Computed values

Crystal & Space group & Case & Functional & Remark & Result \\
\hline
ScHf2Sb & Cmcm, No. 63 & - & PBEsol & - & cell volume per atom 22.2 A^3/atom \\
LiNbO3-type ZnSnO3 & R3c & - & r2SCAN with spin-orbit coupling & - & r2SCAN spin splitting at the valence band maximum 0.000 meV; linear spin-splitting coefficient at the valence band maximum (r2SCAN) 0.02 eV Å; Rashba contribution to the spin texture at the valence band edge (r2SCAN) 0.00 %; spin splitting at the bottom of the conduction band with the r2SCAN meta-GGA 0.000 meV; linear spin-splitting coefficient at the conduction band minimum (r2SCAN) 0.00 eV Å \\
calcite-type indium orthoborate & - & - & r2SCAN+rVV10 & - & m*_DOS,e 0.46 m_0; hole density-of-states effective mass 6.30 m_0; minimum interband spacing to the next-higher band over near-edge electron states 3.39 eV; lightest principal electron mass 0.39 m_0; maximum directional electron effective mass 0.64 m_0; splitting between the spin-up and spin-down conduction band minima 0.00 eV \\
Co5Ir4 & I4/mmm, No. 139 & - & r2SCAN & - & elongation of the equilibrium crystal habit 1; equilibrium morphology flatness 1.02; proportion of the equilibrium particle surface occupied by the dominant facet type 69 %; weighted surface energy γ̄ (Wulff shape) 2.226 J m⁻²; formation energy of a 5 nm nanoparticle 0.300 eV atom⁻¹; sphericity of the Wulff shape 0.92 \\
Tb5SnTe4 & I4/m, No. 87 & - & PBEsol & - & shear modulus G 32 GPa; E-modulus 83 GPa \\
Ga3AlSb4 & P-43m, No. 215 & - & HSE06 & - & calculated smallest direct gap 1.09 eV; calculated band gap with SOC 0.82 eV \\
HgAs2 & P-3m1, No. 164 & - & HSE06 & - & calculated energy gap 0.62 eV \\
ZrTa3B4 & Pmm2, No. 25 & (001) surface plane & r2SCAN & on the Ta side of (001), with the saddle 1.01 eV below the gas & r2SCAN E_act for surface dissociation of H2O (gas-phase initial state) 0.00 eV \\